Relaxed structures from a DFT study of Ru on Ti's site at the I2 stacking fault on (0001) in Ti (P63/mmc)

They can include metastable forms and reference structures, such as a clean host or a free molecule. Learned potentials proposed many of the starting structures, and made any amorphous part.

A guest at one site (RuTi119), relaxed in r2SCAN:
120
Lattice="8.8077 -5.0851 0 0 10.1703 0 -1.468 -0.8475 23.2781" pbc="T T T"
Ti 1.475 2.502 0.002
Ti 4.396 2.502 0.003
Ti 5.894 -3.354 2.28
Ti 7.336 -0.849 2.28
Ti 1.46 -0.711 2.281
Ti 4.41 -0.711 2.28
Ti -0.03 1.672 2.281
Ti 5.899 1.672 2.28
Ru 2.935 2.255 2.283
Ti 7.341 4.236 2.28
Ti 1.455 4.31 2.278
Ti 4.414 4.311 2.278
Ti -0.024 6.816 2.28
Ti 2.935 6.836 2.279
Ti 1.472 2.506 4.549
Ti 4.396 2.506 4.548
Ti 4.401 -2.518 4.562
Ti 7.353 -2.536 4.605
Ti -0.035 -0.009 4.617
Ti 5.903 -0.01 4.617
Ti 2.934 0.056 4.558
Ti 7.323 2.549 4.605
Ti 0.002 5.091 4.588
Ti 2.934 5.078 4.565
Ti 5.867 5.091 4.588
Ti 1.467 7.652 4.562
Ti 5.864 -3.376 6.909
Ti 1.477 -0.837 6.909
Ti 4.391 -0.838 6.911
Ti 7.342 -0.834 6.933
Ti 0.004 1.704 6.924
Ti 2.933 1.697 6.865
Ti 5.864 1.704 6.924
Ti 1.463 4.232 6.903
Ti 4.405 4.232 6.903
Ti 7.333 4.251 6.933
Ti 0.003 6.794 6.909
Ti 2.934 6.778 6.896
Ti 4.4 -2.534 9.25
Ti 2.934 5.093 9.247
Ti 1.468 7.636 9.249
Ti 7.334 -2.537 9.26
Ti 0 0.003 9.264
Ti 2.934 0.011 9.251
Ti 5.869 0.003 9.265
Ti 7.342 2.548 9.261
Ti 1.465 2.554 9.258
Ti 4.404 2.554 9.257
Ti 0.001 5.093 9.253
Ti 5.867 5.094 9.254
Ti 7.34 -4.231 11.61
Ti 2.935 -1.683 11.605
Ti 5.868 -1.689 11.608
Ti 1.468 0.857 11.606
Ti 4.403 0.858 11.607
Ti 7.339 0.854 11.612
Ti 0.001 3.398 11.608
Ti 2.936 3.4 11.602
Ti 5.871 3.398 11.606
Ti 1.469 5.941 11.602
Ti 4.402 5.941 11.604
Ti 0.003 8.481 11.609
Ti 4.404 -0.84 13.947
Ti 0.001 1.704 13.95
Ti 2.935 1.705 13.947
Ti 1.468 4.249 13.947
Ti 4.404 4.246 13.948
Ti 7.34 4.244 13.949
Ti 2.934 6.789 13.947
Ti 5.87 -3.383 13.95
Ti 1.468 -0.837 13.951
Ti 7.338 -0.841 13.952
Ti 5.872 1.705 13.95
Ti 0.003 6.787 13.951
Ti 7.341 -4.23 16.283
Ti 2.935 -1.69 16.284
Ti 5.873 -1.686 16.284
Ti 1.468 0.855 16.293
Ti 4.402 0.856 16.283
Ti 7.342 0.856 16.287
Ti 0.002 3.398 16.286
Ti 2.935 3.398 16.285
Ti 5.87 3.4 16.284
Ti 1.469 5.939 16.288
Ti 4.401 5.941 16.286
Ti 0.001 8.481 16.284
Ti 5.87 -3.388 18.599
Ti 1.467 -0.836 18.607
Ti 4.399 -0.841 18.594
Ti 7.347 -0.839 18.605
Ti 0 1.706 18.602
Ti 2.934 1.706 18.601
Ti 5.873 1.698 18.598
Ti 1.468 4.243 18.609
Ti 4.396 4.247 18.604
Ti 7.343 4.244 18.595
Ti 0.002 6.79 18.609
Ti 2.933 6.79 18.608
Ti 7.346 -4.227 20.92
Ti 2.924 -1.686 20.933
Ti 5.876 -1.681 20.909
Ti 4.397 0.858 20.919
Ti 7.345 0.861 20.937
Ti -0.003 3.383 20.941
Ti 2.938 3.383 20.941
Ti 5.867 3.404 20.909
Ti 1.467 5.93 20.947
Ti 4.398 5.947 20.937
Ti 0.01 8.484 20.934
Ti 1.467 0.848 20.975
Ti 5.888 -3.382 23.225
Ti 4.437 -0.855 23.211
Ti 5.854 1.703 23.225
Ti -1.464 4.245 23.241
Ti 4.399 4.245 23.241
Ti 7.306 4.23 23.211
Ti 2.935 -3.363 23.266
Ti 1.467 -0.791 23.27
Ti 1.467 4.231 23.262
Ti -0.001 6.808 23.267

A guest at one site (RuTi119), relaxed in r2SCAN:
120
Lattice="8.8077 -5.0851 0 0 10.1703 0 -1.468 -0.8475 23.2781" pbc="T T T"
Ti 5.88 -3.393 2.249
Ti 1.419 -0.817 2.242
Ti 4.381 -0.833 2.245
Ti 0.031 1.672 2.234
Ti 7.377 4.225 2.234
Ti 2.914 6.795 2.246
Ti 7.333 -0.846 2.272
Ti 2.96 1.721 2.302
Ti 5.874 1.714 2.29
Ti 1.454 4.229 2.289
Ti 4.4 4.245 2.272
Ti -0.009 6.749 2.302
Ti 0 0.002 4.535
Ti 4.407 -2.543 4.563
Ti 7.347 -2.543 4.569
Ti 2.924 -0.004 4.575
Ti 5.857 0.003 4.574
Ti 1.457 2.543 4.591
Ti 4.396 2.554 4.602
Ti 7.335 2.553 4.591
Ti -0.014 5.088 4.602
Ti 2.927 5.098 4.574
Ti 5.876 5.081 4.569
Ti 1.466 7.642 4.576
Ti 5.868 -3.387 6.91
Ti 1.46 -0.842 6.912
Ti 4.395 -0.844 6.91
Ti 7.329 -0.849 6.915
Ti -0.01 1.702 6.918
Ti 2.929 1.695 6.924
Ti 5.869 1.696 6.921
Ti 1.467 4.241 6.921
Ti 4.4 4.249 6.915
Ti 7.33 4.244 6.918
Ti -0.003 6.787 6.925
Ti 2.929 6.787 6.911
Ti -0.005 0.003 9.248
Ti 4.4 -2.539 9.254
Ti 7.334 -2.539 9.258
Ti 2.932 0.004 9.259
Ti 5.865 0.004 9.256
Ti 1.462 2.546 9.26
Ti 4.397 2.547 9.26
Ti 7.334 2.547 9.26
Ti -0.006 5.089 9.26
Ti 2.929 5.091 9.257
Ti 5.866 5.089 9.257
Ti 1.463 7.631 9.259
Ti 7.337 -4.235 11.608
Ti 2.934 -1.692 11.61
Ti 5.867 -1.69 11.61
Ti 1.465 0.851 11.607
Ti 4.399 0.852 11.609
Ti 7.335 0.852 11.608
Ti -0.004 3.396 11.611
Ti 2.931 3.395 11.612
Ti 5.867 3.396 11.611
Ti 1.464 5.937 11.612
Ti 4.4 5.939 11.608
Ti -0.005 8.481 11.611
Ti -0.005 1.698 13.95
Ti 5.868 -3.389 13.951
Ti 1.466 -0.845 13.951
Ti 4.399 -0.844 13.954
Ti 7.335 -0.843 13.951
Ti 2.932 1.701 13.95
Ti 5.868 1.701 13.951
Ti 1.464 4.244 13.955
Ti 4.401 4.244 13.952
Ti 7.337 4.242 13.957
Ti -0.003 6.785 13.951
Ti 2.935 6.783 13.954
Ti 7.332 -4.233 16.287
Ti 2.929 -1.693 16.294
Ti 5.863 -1.696 16.288
Ti 1.464 0.848 16.279
Ti 4.403 0.848 16.283
Ti 7.339 0.855 16.279
Ti 0.001 3.394 16.284
Ti 2.934 3.401 16.289
Ti 5.866 3.398 16.287
Ti 1.464 5.941 16.294
Ti 4.401 5.937 16.294
Ti -0.008 8.483 16.293
Ti 5.881 -3.391 18.615
Ti 1.457 -0.851 18.609
Ti 4.392 -0.845 18.612
Ti 7.327 -0.844 18.585
Ti -0.009 1.695 18.593
Ti 2.929 1.707 18.585
Ti 5.868 1.707 18.593
Ti 4.411 4.234 18.615
Ti 1.461 4.25 18.612
Ti -0.001 6.795 18.608
Ti 2.94 6.78 18.622
Ti 7.341 4.239 18.65
Ti 2.914 -1.68 20.95
Ti 5.865 -1.694 20.923
Ti 7.331 0.816 20.892
Ti 1.493 0.874 20.893
Ti 4.407 0.866 20.905
Ti -0.013 3.381 20.905
Ti 2.934 3.398 20.924
Ti 1.446 5.947 20.95
Ti 4.413 5.93 20.945
Ti 7.372 -4.263 20.96
Ti 5.912 3.378 20.961
Ti -0.049 8.505 20.953
Ru 6.855 -5.65 23.236
Ti 5.818 -3.344 23.234
Ti 1.353 -0.772 23.232
Ti 4.385 -0.808 23.233
Ti 0.034 1.709 23.233
Ti 2.937 1.691 23.234
Ti 5.878 1.662 23.233
Ti -1.463 4.242 23.234
Ti 1.426 4.236 23.233
Ti 4.338 4.264 23.235
Ti -0.121 6.844 23.232
Ti 2.89 6.808 23.233

A guest at one site (RuTi119), relaxed in r2SCAN:
120
Lattice="8.8077 -5.0851 0 0 10.1703 0 -1.468 -0.8475 23.2781" pbc="T T T"
Ti 7.341 -0.861 2.247
Ti 1.464 -0.795 2.235
Ti 0.002 1.651 2.245
Ti 1.469 4.224 2.247
Ti 7.347 4.29 2.236
Ti 5.84 -3.369 2.304
Ti 4.389 -0.842 2.292
Ti 2.971 1.716 2.304
Ti 5.877 1.701 2.275
Ti 4.421 4.243 2.292
Ti 0.002 6.802 2.251
Ti 2.934 6.786 2.274
Ti 0.001 0.012 4.537
Ti 4.4 -2.543 4.604
Ti 7.351 -2.538 4.578
Ti 2.931 0.004 4.593
Ti 5.878 -0.001 4.576
Ti 1.459 2.548 4.577
Ti 4.41 2.542 4.604
Ti 7.338 2.562 4.571
Ti 0.001 5.102 4.564
Ti 2.931 5.085 4.576
Ti 5.879 5.089 4.593
Ti 1.471 7.648 4.571
Ti 5.877 -3.383 6.927
Ti 1.469 -0.847 6.92
Ti 4.406 -0.837 6.922
Ti 7.342 -0.844 6.913
Ti 0.001 1.698 6.913
Ti 2.932 1.702 6.926
Ti 5.88 1.699 6.917
Ti 1.466 4.241 6.912
Ti 4.404 4.248 6.923
Ti 7.34 4.239 6.92
Ti 0.001 6.788 6.912
Ti 2.929 6.785 6.917
Ti 0 0.007 9.249
Ti 4.404 -2.538 9.262
Ti 7.341 -2.536 9.261
Ti 2.936 0.006 9.262
Ti 5.873 0.004 9.259
Ti 1.469 2.55 9.261
Ti 4.405 2.547 9.262
Ti 7.341 2.548 9.259
Ti 0.001 5.093 9.256
Ti 2.936 5.09 9.258
Ti 5.873 5.09 9.262
Ti 1.468 7.634 9.26
Ti 7.343 -4.232 11.612
Ti 2.939 -1.689 11.612
Ti 5.874 -1.688 11.614
Ti 1.469 0.855 11.609
Ti 4.406 0.853 11.614
Ti 7.343 0.853 11.609
Ti 0.002 3.399 11.612
Ti 2.938 3.396 11.611
Ti 5.874 3.395 11.613
Ti 1.47 5.939 11.612
Ti 4.405 5.939 11.61
Ti 0.001 8.484 11.61
Ti 5.875 -3.383 13.953
Ti 1.469 -0.841 13.952
Ti 4.407 -0.842 13.957
Ti 7.342 -0.837 13.956
Ti 0.001 1.704 13.952
Ti 2.939 1.701 13.952
Ti 5.877 1.701 13.954
Ti 1.469 4.244 13.956
Ti 4.407 4.244 13.952
Ti 7.342 4.247 13.959
Ti -0.001 6.788 13.952
Ti 2.937 6.786 13.952
Ti 7.342 -4.236 16.295
Ti 2.94 -1.683 16.286
Ti 5.878 -1.69 16.295
Ti 1.466 0.857 16.28
Ti 4.413 0.854 16.291
Ti 7.342 0.856 16.296
Ti -0.001 3.396 16.296
Ti 2.936 3.402 16.285
Ti 5.876 3.394 16.288
Ti 1.463 5.939 16.29
Ti 4.41 5.941 16.28
Ti 0 8.479 16.288
Ti 5.884 -3.385 18.609
Ti 1.463 -0.842 18.595
Ti 4.412 -0.846 18.614
Ti 7.341 -0.83 18.624
Ti -0.008 1.701 18.61
Ti 2.942 1.695 18.586
Ti 5.872 1.717 18.617
Ti 1.464 4.239 18.613
Ti 4.413 4.242 18.595
Ti 0.004 6.802 18.617
Ti 2.933 6.78 18.586
Ti 7.342 4.251 18.652
Ti 2.922 -1.688 20.906
Ti 1.504 0.869 20.895
Ti 4.41 0.855 20.925
Ti 7.342 0.871 20.947
Ti 2.954 3.397 20.906
Ti 1.465 5.94 20.925
Ti 4.372 5.954 20.894
Ti 7.341 -4.281 20.954
Ti 5.873 -1.708 20.952
Ti 0.002 3.377 20.952
Ti 5.881 3.445 20.963
Ti -0.006 8.53 20.963
Ti 5.867 -3.515 23.234
Ti 2.942 -3.374 23.235
Ti 4.381 -0.87 23.235
Ti 7.341 -0.887 23.235
Ti 1.498 -0.812 23.235
Ti 0.007 1.57 23.234
Ti 5.861 1.638 23.236
Ti 2.933 1.712 23.236
Ti 1.493 4.215 23.235
Ti 4.377 4.274 23.235
Ti 0.013 6.723 23.236
Ru -1.466 8.774 23.238

A guest at one site (RuTi119), relaxed in r2SCAN:
120
Lattice="8.8077 -5.0851 0 0 10.1703 0 -1.468 -0.8475 23.2781" pbc="T T T"
Ti 2.892 0.031 0.002
Ti 4.352 2.561 0.003
Ti 5.878 -3.423 2.28
Ti 1.421 -0.856 2.281
Ti 4.447 -0.889 2.278
Ti 7.375 -0.87 2.279
Ru 3.409 1.419 2.283
Ti 0.101 1.625 2.281
Ti 5.928 1.674 2.278
Ti 1.577 4.181 2.28
Ti 7.327 4.246 2.28
Ti 4.385 4.279 2.281
Ti 0.03 6.787 2.28
Ti 2.92 6.783 2.28
Ti 2.894 0.027 4.549
Ti 4.356 2.56 4.548
Ti 7.348 -2.55 4.562
Ti 4.397 -2.539 4.588
Ti -0.038 -0.02 4.617
Ti 5.851 0.008 4.564
Ti 1.503 2.519 4.558
Ti 7.33 2.541 4.589
Ti 0.008 5.076 4.562
Ti 2.931 5.122 4.617
Ti 5.857 5.073 4.606
Ti 1.468 7.64 4.605
Ti 5.873 -3.389 6.909
Ti 1.466 -0.844 6.924
Ti 4.384 -0.843 6.904
Ti 7.324 -0.842 6.896
Ti 0.001 1.703 6.909
Ti 2.923 1.698 6.865
Ti 5.855 1.703 6.903
Ti 1.458 4.227 6.91
Ti 4.396 4.232 6.924
Ti 7.335 4.231 6.933
Ti -0.004 6.773 6.909
Ti 2.936 6.781 6.933
Ti 7.335 -2.541 9.249
Ti 5.866 0 9.247
Ti -0.007 5.083 9.249
Ti 4.399 -2.54 9.254
Ti -0.01 0.004 9.264
Ti 2.931 -0.003 9.259
Ti 1.464 2.541 9.251
Ti 4.401 2.542 9.257
Ti 7.332 2.54 9.254
Ti 2.925 5.087 9.265
Ti 5.865 5.09 9.261
Ti 1.457 7.625 9.261
Ti 7.334 -4.233 11.609
Ti 2.93 -1.693 11.608
Ti 5.867 -1.693 11.602
Ti 1.464 0.848 11.606
Ti 4.4 0.848 11.603
Ti 7.334 0.847 11.604
Ti -0.003 3.389 11.605
Ti 2.932 3.389 11.607
Ti 5.865 3.391 11.606
Ti 1.459 5.932 11.608
Ti 4.397 5.934 11.612
Ti -0.006 8.477 11.61
Ti 1.464 -0.845 13.95
Ti 4.401 -0.848 13.947
Ti 7.334 -0.848 13.947
Ti 2.932 1.694 13.947
Ti 5.867 1.696 13.948
Ti 1.462 4.239 13.947
Ti 7.333 4.239 13.949
Ti 5.867 -3.386 13.951
Ti -0.002 1.695 13.951
Ti 4.4 4.238 13.95
Ti -0.006 6.78 13.95
Ti 2.928 6.781 13.952
Ti 7.333 -4.235 16.284
Ti 2.931 -1.692 16.286
Ti 5.865 -1.692 16.288
Ti 1.462 0.85 16.293
Ti 4.398 0.848 16.285
Ti 7.334 0.846 16.286
Ti -0.008 3.392 16.284
Ti 2.93 3.39 16.283
Ti 5.867 3.389 16.284
Ti 1.464 5.934 16.284
Ti 4.4 5.935 16.287
Ti -0.005 8.477 16.283
Ti 5.869 -3.388 18.609
Ti 1.465 -0.848 18.601
Ti 4.396 -0.845 18.608
Ti 7.334 -0.85 18.608
Ti -0.003 1.694 18.607
Ti 2.932 1.693 18.601
Ti 5.863 1.689 18.604
Ti 1.458 4.235 18.594
Ti 4.394 4.242 18.598
Ti 7.335 4.243 18.595
Ti -0.012 6.782 18.598
Ti 2.935 6.787 18.605
Ti 7.34 -4.228 20.934
Ti 2.916 -1.688 20.941
Ti 5.856 -1.689 20.947
Ti 7.336 0.841 20.937
Ti 4.386 0.858 20.941
Ti -0.01 3.38 20.934
Ti 2.929 3.384 20.919
Ti 5.868 3.384 20.909
Ti 1.469 5.935 20.909
Ti 4.406 5.935 20.937
Ti -0.001 8.48 20.919
Ti 1.455 0.852 20.975
Ti 2.931 -3.385 23.241
Ti 5.863 1.693 23.24
Ti 4.389 4.224 23.225
Ti 7.304 4.217 23.211
Ti 1.466 4.275 23.211
Ti 0.002 6.795 23.225
Ti 5.883 -3.399 23.267
Ti 4.384 -0.839 23.263
Ti 0.036 1.671 23.271
Ti -1.457 4.229 23.266

A guest at one site (RuTi119), relaxed in r2SCAN:
120
Lattice="8.8077 -5.0851 0 0 10.1703 0 -1.468 -0.8475 23.2781" pbc="T T T"
Ti 5.862 -3.386 2.299
Ti 7.322 -0.856 2.296
Ti 1.477 -0.849 2.318
Ti 4.407 -0.83 2.305
Ti 0.002 1.705 2.318
Ti 2.956 1.707 2.287
Ti 5.889 1.683 2.303
Ti 1.484 4.232 2.305
Ti 7.317 4.225 2.279
Ti 4.402 4.259 2.303
Ti -0.002 6.771 2.299
Ti 2.919 6.77 2.296
Ru -0.05 -0.029 4.148
Ti 7.283 -2.555 4.618
Ti 4.364 -2.526 4.592
Ti 5.875 0.002 4.621
Ti 2.939 0.061 4.611
Ti 1.522 2.515 4.611
Ti 7.386 2.52 4.617
Ti 4.437 2.562 4.592
Ti -0.006 5.043 4.592
Ti 2.938 5.088 4.621
Ti 5.875 5.138 4.617
Ti 1.428 7.586 4.618
Ti 1.412 -0.821 6.83
Ti -0.006 1.634 6.83
Ti 5.823 -3.37 6.948
Ti 4.389 -0.862 6.922
Ti 7.348 -0.853 6.929
Ti 2.971 1.716 6.942
Ti 5.862 1.705 6.928
Ti 1.447 4.232 6.922
Ti 4.407 4.225 6.928
Ti 7.369 4.255 6.865
Ti -0.008 6.729 6.948
Ti 2.935 6.791 6.929
Ti 7.356 -2.551 9.245
Ti -0.002 0 9.17
Ti 2.92 -0.018 9.244
Ti 5.867 -0.005 9.248
Ti 1.444 2.538 9.244
Ti 2.928 5.084 9.248
Ti 1.468 7.646 9.245
Ti 4.409 -2.55 9.286
Ti 4.391 2.536 9.283
Ti 7.326 2.556 9.254
Ti -0.004 5.094 9.286
Ti 5.876 5.067 9.254
Ti 7.341 -4.241 11.584
Ti 2.935 -1.695 11.609
Ti 5.88 -1.694 11.61
Ti 1.464 0.846 11.581
Ti 4.399 0.837 11.607
Ti 7.331 0.851 11.61
Ti -0.001 3.391 11.609
Ti 2.924 3.392 11.607
Ti 5.867 3.388 11.617
Ti 1.472 5.94 11.61
Ti 4.402 5.924 11.61
Ti -0.003 8.479 11.584
Ti 5.877 -3.397 13.943
Ti 1.465 -0.848 13.937
Ti -0.002 1.693 13.937
Ti 2.931 1.692 13.942
Ti 7.343 4.24 13.941
Ti -0.004 6.789 13.943
Ti 4.403 -0.85 13.95
Ti 7.342 -0.845 13.952
Ti 5.866 1.69 13.951
Ti 1.465 4.239 13.95
Ti 4.396 4.236 13.951
Ti 2.939 6.781 13.952
Ti 7.34 -4.235 16.279
Ti 2.933 -1.692 16.284
Ti 5.869 -1.697 16.28
Ti 1.464 0.846 16.275
Ti 4.403 0.846 16.284
Ti 7.34 0.85 16.284
Ti 0.001 3.387 16.284
Ti 2.934 3.39 16.284
Ti 5.871 3.39 16.278
Ti 1.464 5.932 16.28
Ti 4.405 5.932 16.284
Ti 0.002 8.475 16.279
Ti 5.871 -3.387 18.6
Ti 4.406 -0.851 18.604
Ti 7.336 -0.851 18.597
Ti 1.467 -0.843 18.599
Ti 0.004 1.693 18.599
Ti 2.931 1.693 18.597
Ti 5.871 1.699 18.6
Ti 1.466 4.242 18.604
Ti 4.406 4.236 18.6
Ti 7.335 4.236 18.596
Ti 0.002 6.778 18.6
Ti 2.93 6.779 18.597
Ti 7.339 -4.243 20.922
Ti 2.934 -1.7 20.926
Ti 5.875 -1.692 20.934
Ti 1.471 0.85 20.933
Ti 4.398 0.849 20.925
Ti 7.34 0.841 20.925
Ti -0.006 3.392 20.926
Ti 2.934 3.385 20.925
Ti 5.877 3.393 20.926
Ti 1.472 5.935 20.934
Ti 4.398 5.937 20.925
Ti -0.005 8.478 20.922
Ti 5.872 -3.397 23.243
Ti 1.469 -0.853 23.243
Ti -1.46 -0.842 23.246
Ti -0.005 1.699 23.243
Ti 5.871 1.683 23.235
Ti 4.392 4.244 23.235
Ti -0.006 6.785 23.243
Ti 2.937 -3.385 23.259
Ti 4.397 -0.846 23.252
Ti 2.948 1.702 23.257
Ti -1.464 4.237 23.259
Ti 1.465 4.232 23.252

A guest at one site (RuTi119, net moment 0.4 μB), relaxed in r2SCAN:
120
Lattice="8.8077 -5.0851 0 0 10.1703 0 -1.468 -0.8475 23.2781" pbc="T T T"
Ti 5.886 -3.402 2.302
Ti 1.48 -0.866 2.3
Ti 7.312 -0.864 2.294
Ti 4.39 -0.823 2.298
Ti -0.011 1.716 2.3
Ti 2.895 1.672 2.29
Ti 5.899 1.673 2.274
Ti 1.481 4.215 2.298
Ti 7.298 4.215 2.29
Ti 4.397 4.274 2.274
Ti -0.004 6.8 2.302
Ti 2.907 6.766 2.294
Ti 4.419 2.552 4.537
Ti 4.394 -2.55 4.593
Ti 7.318 -2.545 4.632
Ti -0.056 -0.031 4.578
Ti 5.873 -0.008 4.62
Ti 7.328 2.526 4.626
Ti -0.013 5.082 4.593
Ti 2.929 5.092 4.62
Ti 5.851 5.085 4.626
Ti 1.454 7.611 4.632
Ti 2.916 0.013 4.663
Ti 1.468 2.521 4.663
Ru 3.084 1.782 6.514
Ti 5.84 -3.404 6.949
Ti 4.467 -0.888 6.925
Ti 7.381 -0.859 6.943
Ti 1.382 -0.819 6.909
Ti -0.019 1.608 6.909
Ti 5.812 1.634 6.937
Ti 4.321 4.218 6.937
Ti 7.291 4.211 6.939
Ti 1.463 4.314 6.925
Ti -0.029 6.761 6.949
Ti 2.946 6.823 6.943
Ti 2.951 0.059 9.106
Ti 1.526 2.528 9.106
Ti 7.373 -2.562 9.256
Ti 4.433 -2.509 9.293
Ti -0.042 -0.023 9.273
Ti 5.949 -0.04 9.294
Ti 7.327 2.519 9.276
Ti 4.437 2.563 9.266
Ti 0.042 5.095 9.293
Ti 5.844 5.087 9.276
Ti 2.939 5.174 9.294
Ti 1.467 7.668 9.256
Ti 4.406 0.844 11.546
Ti 1.496 0.865 11.524
Ti 2.933 3.395 11.546
Ti 7.338 -4.24 11.629
Ti 2.945 -1.655 11.561
Ti 5.906 -1.703 11.644
Ti 7.351 0.849 11.636
Ti 0.038 3.379 11.561
Ti 5.86 3.384 11.608
Ti 4.41 5.944 11.636
Ti 1.477 5.968 11.644
Ti -0.004 8.476 11.629
Ti 1.479 -0.834 13.92
Ti 4.406 -0.834 13.933
Ti 0.017 1.699 13.92
Ti 2.946 1.702 13.906
Ti 5.868 1.684 13.943
Ti 1.48 4.234 13.933
Ti 4.392 4.241 13.943
Ti 5.883 -3.396 13.97
Ti 7.375 -0.852 13.955
Ti 7.341 4.24 13.962
Ti -0.001 6.794 13.97
Ti 2.949 6.814 13.955
Ti 7.35 -4.225 16.286
Ti 2.939 -1.682 16.276
Ti 5.867 -1.69 16.278
Ti 1.469 0.85 16.262
Ti 4.407 0.85 16.272
Ti 7.34 0.857 16.287
Ti 0.012 3.388 16.276
Ti 2.939 3.393 16.272
Ti 5.871 3.39 16.273
Ti 1.47 5.928 16.278
Ti 4.411 5.93 16.287
Ti 0.015 8.48 16.286
Ti 5.872 -3.384 18.604
Ti 1.469 -0.839 18.597
Ti 4.409 -0.847 18.598
Ti 7.339 -0.85 18.59
Ti 0.007 1.694 18.597
Ti 2.933 1.694 18.581
Ti 5.871 1.699 18.6
Ti 1.47 4.243 18.598
Ti 4.406 4.236 18.6
Ti 7.336 4.237 18.589
Ti 0.004 6.78 18.604
Ti 2.932 6.782 18.59
Ti 7.337 -4.252 20.923
Ti 2.933 -1.709 20.921
Ti 5.882 -1.688 20.928
Ti 7.339 0.832 20.925
Ti 1.476 0.854 20.929
Ti 4.389 0.854 20.919
Ti -0.014 3.396 20.921
Ti 2.933 3.375 20.919
Ti 5.882 3.397 20.927
Ti 1.478 5.94 20.928
Ti 4.389 5.941 20.925
Ti -0.015 8.482 20.923
Ti 5.868 -3.396 23.237
Ti 1.462 -0.854 23.236
Ti 4.395 -0.853 23.234
Ti -0.01 1.695 23.236
Ti 5.87 1.69 23.233
Ti 1.458 4.234 23.234
Ti 4.397 4.24 23.233
Ti -0.008 6.782 23.237
Ti 7.339 -5.932 23.266
Ti 7.337 -0.848 23.267
Ti 2.931 1.693 23.255
Ti 2.933 6.78 23.267

A guest at one site (RuTi119), relaxed in r2SCAN:
120
Lattice="8.8077 -5.0851 0 0 10.1703 0 -1.468 -0.8475 23.2781" pbc="T T T"
Ti 5.884 -3.423 2.297
Ti 1.477 -0.88 2.283
Ti 4.411 -0.851 2.291
Ti 7.319 -0.873 2.3
Ti 0.008 1.695 2.285
Ti 2.915 1.675 2.292
Ti 5.879 1.657 2.301
Ti 1.481 4.198 2.306
Ti 4.413 4.234 2.29
Ti 7.323 4.22 2.279
Ti 0.009 6.775 2.271
Ti 2.92 6.757 2.299
Ti 4.408 -2.561 4.598
Ti 7.357 -2.58 4.625
Ti -0.003 -0.015 4.617
Ti 2.946 -0.031 4.611
Ti 5.87 -0.04 4.643
Ti 1.451 2.499 4.645
Ti 4.395 2.523 4.595
Ti 7.343 2.518 4.594
Ti 2.939 5.049 4.625
Ti -0.004 5.056 4.582
Ti 5.865 5.051 4.631
Ti 1.463 7.6 4.616
Ti 5.854 -3.397 6.94
Ti 1.423 -0.856 6.902
Ti 2.966 1.668 6.939
Ti 5.849 1.683 6.931
Ti 7.404 4.193 6.903
Ti -0.018 6.671 6.888
Ti 2.976 6.742 6.932
Ti 4.361 -0.906 6.969
Ti 7.368 -0.9 6.968
Ti -0.017 1.585 7.01
Ti 1.451 4.213 6.965
Ti 4.417 4.177 6.966
Ru -0.005 0.012 9.168
Ti 7.287 2.473 9.207
Ti 1.516 7.555 9.181
Ti 4.435 -2.572 9.307
Ti 7.338 -2.504 9.299
Ti 2.825 -0.039 9.275
Ti 5.837 -0.019 9.267
Ti 4.369 2.512 9.306
Ti 1.472 2.585 9.279
Ti 5.968 5.049 9.257
Ti -0.002 5.092 9.292
Ti 2.97 5.065 9.282
Ti 0.011 8.661 11.305
Ti 7.334 -4.17 11.623
Ti 2.982 -1.701 11.636
Ti 5.912 -1.654 11.64
Ti 4.361 0.847 11.6
Ti 1.476 0.927 11.618
Ti 7.322 0.938 11.594
Ti 2.899 3.429 11.643
Ti 5.828 3.386 11.631
Ti 4.455 5.933 11.599
Ti 1.488 6.03 11.586
Ti 0.004 3.513 11.661
Ti 5.878 -3.372 13.942
Ti 1.433 -0.826 13.859
Ti 2.929 1.706 13.943
Ti 0.005 1.752 13.916
Ti 7.373 4.25 13.861
Ti 0.007 6.868 13.879
Ti 4.399 -0.806 13.961
Ti 7.353 -0.802 13.97
Ti 5.844 1.71 13.964
Ti 1.454 4.29 13.966
Ti 4.419 4.279 13.961
Ti 2.962 6.789 13.966
Ti 0.004 8.492 16.241
Ti 7.346 -4.222 16.267
Ti 2.928 -1.661 16.268
Ti 5.863 -1.672 16.276
Ti 1.46 0.859 16.27
Ti 4.412 0.867 16.294
Ti 7.356 0.881 16.263
Ti 0.004 3.394 16.301
Ti 2.944 3.418 16.27
Ti 5.879 3.42 16.275
Ti 1.451 5.961 16.269
Ti 4.404 5.952 16.293
Ti 5.886 -3.379 18.591
Ti 1.473 -0.837 18.581
Ti 4.397 -0.848 18.603
Ti 7.334 -0.827 18.587
Ti -0.002 1.695 18.601
Ti 2.925 1.712 18.583
Ti 5.882 1.708 18.596
Ti 4.404 4.238 18.602
Ti 1.478 4.254 18.595
Ti 7.34 4.254 18.575
Ti -0.003 6.789 18.59
Ti 2.929 6.8 18.589
Ti 7.334 -4.247 20.926
Ti 2.929 -1.703 20.928
Ti 5.883 -1.694 20.922
Ti 1.48 0.847 20.919
Ti 7.336 0.838 20.924
Ti 4.398 0.858 20.916
Ti -0.005 3.399 20.918
Ti 2.93 3.381 20.927
Ti 5.885 3.393 20.921
Ti 1.479 5.933 20.922
Ti 4.397 5.945 20.914
Ti -0.005 8.486 20.908
Ti 5.864 -3.4 23.242
Ti 1.463 -0.855 23.239
Ti 4.409 -0.852 23.236
Ti 0.005 1.691 23.235
Ti 5.864 1.686 23.239
Ti 1.459 4.229 23.246
Ti 4.406 4.235 23.23
Ti 0.006 6.777 23.227
Ti 2.939 1.679 23.254
Ti -1.465 4.217 23.253
Ti 2.938 6.764 23.256
Ti -1.463 9.307 23.257
